DFT results

## hydrogenated amorphous silicon carbonitride (SiCN:H) with 21% H (modelled as Si46N32C26H28), reaction Si-H + NH3 → Si-NH2 + H2 of one molecule with one Si-H bond, at one 1.49 Å bond picked for a low transition state, with the attacked Si bonded to 1 H and 3 C, and the leaving H to 1 Si
r2SCAN+rVV10 results
remark: the glass is a bond-switching model; other bonds change too; this glass's gap and easiest reactions may be those of defects; the highest of 2 saddles
zero-point energy (ZPE) contribution to the transition state energy, referenced to the isolated molecule and the empty glass: 0.09 eV

## gas-phase dissociation PhSH → Ph + SH, parent molecule: benzenethiol
CCSD(T)//ωB97X-D3(BJ) results
remark: not checked against measurements
bond cleavage energy at 0 K: 3.71 eV